Calculated properties

compound & space group & theory & result \\
\hline
La-Pt-Al compound La$_{2}$Pt$_{4}$Al$_{5}$ & Fmmm & r2SCAN & calculated bandgap energy 0.00 eV \\
Y$_{3}$Te$_{4}$ (yttrium telluride) & I4/mmm & r2SCAN+rVV10 & spectral width of the hyperbolic regime 0.13 eV; mean imaginary part of the interband dielectric function from 800 to 2500 nm 0.41 \\
Sr-Zn-In compound Sr$_{3}$Zn$_{2}$In$_{3}$ & Cmcm & r2SCAN & Fermi-level density of states 0.68 per eV per atom \\
SrCa$_{2}$F (strontium calcium fluoride) & Fd-3m & r2SCAN+rVV10 & electron occupation of the 2p subshell per fluorine atom 5.8; fluorine 2p band centre (filled states only, Fermi level at zero) -8.59 eV \\
Hf2SbAs & P63/mmc & r2SCAN & electron occupation of the 5d subshell per hafnium atom 3.2; hafnium 5d band centre (filled states only, Fermi level at zero) -3.10 eV; electron occupation of the 5s subshell per antimony atom 1.5; antimony 5s band centre (filled states only, Fermi level at zero) -10.16 eV; electron occupation of the 5p subshell per antimony atom 3.7; antimony 5p band centre (filled states only, Fermi level at zero) -3.36 eV \\
Ba-La-Zn compound BaLaZn$_{4}$ & P6/mmm & r2SCAN & average Ba Bader charge 1.22 e; average La Bader charge 1.28 e; average Zn Bader charge -0.62 e \\
Rh-Ga-Sn compound Rh$_{2}$GaSn & P4/mmm & r2SCAN & CIE 1976 lightness 77; color coordinate a* -2; b* value 2; CIELAB chroma C* 3 \\
Mg-Bi compound Mg$_{5}$Bi$_{2}$ & C2/c & r2SCAN+rVV10 & Fermi-level density of states 0.38 per eV per atom \\
Y3Mn2Ge7 & Cmmm & r2SCAN & magnetic moment per atom 0.00 Bohr magnetons per atom \\
Mg-Zn-Al compound Mg$_{2}$ZnAl & Pmmm & r2SCAN & interband part of Im ε(ω) at a photon energy of 3 eV 7.0; interband part of Im ε(ω) at a photon energy of 5 eV 1.3 \\
YCu2GaGe & P4/nmm & r2SCAN & absorption cross section per unit volume of a small sphere in water from 400 to 700 nm 19 μm²/μm³; absorption cross section per unit volume of a small sphere in water from 700 to 1350 nm 7.4 μm²/μm³ \\
HfCo2Ni & P4/mmm & r2SCAN & distance between nearest cobalt atoms 2.58 Å; d$_{NN}$(Hf–Ni) 2.58 Å \\
Sc-Co-Cu compound Sc$_{3}$CoCu$_{2}$ & Cmmm & r2SCAN + spin-orbit coupling & m$_{orb}$(Co) for M ∥ c 0.046 μ_B; m$_{orb}$(Cu) for M ∥ c -0.002 μ_B; orbital magnetic moment of cobalt with spins along the b axis 0.044 μ_B; orbital magnetic moment of copper with spins along the b axis -0.001 μ_B \\
La6GeAs2Te3 & C2/m & r2SCAN+rVV10 & tellurium 5s band centre (filled states only, Fermi level at zero) -11.85 eV; electron occupation of the 5p subshell per tellurium atom 4.4; tellurium 5p band centre (filled states only, Fermi level at zero) -3.58 eV \\
BaTm2CuO5 & Pnma & r2SCAN & B$_{0}$ 142 GPa \\
ScRhB$_{4}$ (scandium rhodium boride) & Cmmm & r2SCAN & absorption cross section per unit volume of a small sphere in water from 400 to 700 nm 11 μm²/μm³; absorption cross section per unit volume of a small sphere in water from 700 to 1350 nm 6.8 μm²/μm³ \\
TlCdMoF$_{6}$ (thallium cadmium molybdenum fluoride) & P-31c & r2SCAN+U & average QTAIM atomic volume of Tl 32.2 Å^3; average QTAIM atomic volume of Cd 15.1 Å^3; average QTAIM atomic volume of Mo 13.2 Å^3; average QTAIM atomic volume of F 16.7 Å^3 \\
K3H2Br & P-3m1 & r2SCAN+rVV10 & ab-plane effective electron mass 0.63 m_e; c-axis electron effective mass 0.43 m_e \\
Zr-Rh-Ir-Pt compound ZrRhIrPt & Pmmm & r2SCAN & average Zr Bader charge 1.85 e; average Rh Bader charge -0.36 e; average Ir Bader charge -0.70 e; average Pt Bader charge -0.79 e \\
La6As2Se3S & C2/m & r2SCAN+rVV10 & calculated bandgap energy 0.00 eV \\
Mg5Au2In2 & Cmce & r2SCAN & Fermi-level density of states 0.36 per eV per atom \\
SrCa$_{2}$VF$_{8}$ (strontium calcium vanadium fluoride) & P2/m & r2SCAN+U & Sr-site V$_{zz}$ 2.30 ×10²¹ V/m²; η of the EFG at Sr 0.26; Sr quadrupolar coupling constant C$_{Q}$ (absolute value) 17.0 MHz; highest-frequency Sr NQR line 2.81 MHz; Ca-site V$_{zz}$ 1.84 ×10²¹ V/m²; η of the EFG at Ca 0.58 \\
Fe-Co-Ga compound FeCoGa$_{2}$ & I4/mmm & r2SCAN & fractional change in magnetic moment per fractional change in volume 2.23; bulk modulus 152 GPa \\
Fe-Pt-Zn compound FePt$_{6}$Zn & P4/mmm & HSE06 & calculated bandgap energy 0.00 eV \\